Calculated properties

| formula | case | method | remark | result |
|---|---|---|---|---|
| amorphous SiO2 surface with OH at an areal density of 4.1 nm⁻² | C atom (in a molecule with no bond to the surface; bonded to 3 H and C; one of 2 alike) of intact adsorbed 3-hexyne, coverage 0.69 per nm² | r2SCAN ΔSCF on r2SCAN+rVV10 geometries | not checked against measurements; one small patch, and a learned potential made the glass; the surface is metastable, as it has a lower form | core-level C 1s binding-energy shift (relative to C bonded to 3 H and C in gaseous hexyne) -0.32 eV; initial-state part of the C 1s shift (relative to C bonded to 3 H and C in gaseous hexyne) 0.43 eV; final-state (screening) part of the C 1s shift (relative to C bonded to 3 H and C in gaseous hexyne) -0.75 eV |
| clean (110)-oriented RuAl surface | C atom (bonded to 3 H and C; one of 2 alike) of intact adsorbed AlMe2(OiPr), coverage 1.00 per nm² | r2SCAN ΔSCF on r2SCAN+rVV10 geometries | not checked against measurements; at best metastable, as a reacted form is lower | core-level C 1s binding-energy shift (relative to C bonded to 3 H and C in gaseous AlMe2(OiPr), after adding the adsorbate-free surface's work function) -0.92 eV; initial-state part of the C 1s shift (relative to C bonded to 3 H and C in gaseous AlMe2(OiPr), after adding the adsorbate-free surface's work function) 1.58 eV; final-state (screening) part of the C 1s shift (relative to C bonded to 3 H and C in gaseous AlMe2(OiPr), after adding the adsorbate-free surface's work function) -2.50 eV |